LDA run on Ga3Al2P5 (space group C2), (100) surface, 12.9 Å film finished: VBM depth below vacuum = 4.97 eV